Calculated properties

With HSE06 on r²SCAN geometries, we obtain for a hydroxyl's O at an O vacancy holding two H (charge +2) in amorphous In-Ga-Zn oxide (In:Ga:Zn = 1:1:4) (remark: such values missed their lab check; a learned potential made the glass; some sites aren't minima in HSE06) a size of the quadrupole coupling C_Q of ¹⁷O (mean over 6 sites) of 5.64 MHz, a size of the quadrupole coupling C_Q of ¹⁷O (lowest of 6 sites) of 4.59 MHz, a size of the quadrupole coupling C_Q of ¹⁷O (highest of 6 sites) of 6.57 MHz and a scatter (1σ) of the size of the quadrupole coupling C_Q of ¹⁷O (over 6 sites) of 0.64 MHz. Calculations on the O atom (of those within 4 Å) whose 1s level changes most at an O vacancy (charge +2) in amorphous In-Zn oxide (In:Zn = 1:2) with r2SCAN meta-GGA (remark: such values missed their lab check; a learned potential made the glass; some sites aren't minima in HSE06; some sites include a lasting rearrangement of the glass) yield a size of the quadrupole coupling C_Q of ¹⁷O (mean over 31 sites) of 3.15 MHz, a size of the quadrupole coupling C_Q of ¹⁷O (lowest of 31 sites) of 1.29 MHz, a size of the quadrupole coupling C_Q of ¹⁷O (highest of 31 sites) of 5.54 MHz, a scatter (1σ) of the size of the quadrupole coupling C_Q of ¹⁷O (over 31 sites) of 1.16 MHz, a size of the quadrupole coupling C_Q of ¹⁷O (mean over the 3 sites where it's bonded to 2 In and 1 Zn) of 3.93 MHz and a size of the quadrupole coupling C_Q of ¹⁷O (mean over the 8 sites where it's bonded to 2 In and 2 Zn) of 2.86 MHz. Calculations on a hydroxyl's O at interstitial H (charge -1; with two electrons trapped on metals) in a-InZnO (In:Zn = 1:5) with r2SCAN meta-GGA (remark: such values missed their lab check; a learned potential made the glass; most sites may ionize in a larger cell; some sites include a lasting rearrangement of the glass; most sites are probably less stable than at charge +1) yield a size of the quadrupole coupling C_Q of ¹⁷O (mean over the 11 sites where it's bonded to 3 Zn) of 5.09 MHz. Calculations on a hydroxyl's O at interstitial H (charge +1) in a-InGaO (In:Ga = 3:1) with r2SCAN meta-GGA (remark: such values missed their lab check; a learned potential made the glass; some sites aren't minima in HSE06; some sites include a lasting rearrangement of the glass) yield a size of the quadrupole coupling C_Q of ¹⁷O (mean over 33 sites) of 5.31 MHz, a size of the quadrupole coupling C_Q of ¹⁷O (lowest of 33 sites) of 3.54 MHz, a size of the quadrupole coupling C_Q of ¹⁷O (highest of 33 sites) of 6.87 MHz, a scatter (1σ) of the size of the quadrupole coupling C_Q of ¹⁷O (over 33 sites) of 0.89 MHz, a size of the quadrupole coupling C_Q of ¹⁷O (mean over the 9 sites where it's bonded to 2 In and 1 Ga) of 5.20 MHz and a size of the quadrupole coupling C_Q of ¹⁷O (mean over the 17 sites where it's bonded to 3 In) of 5.13 MHz.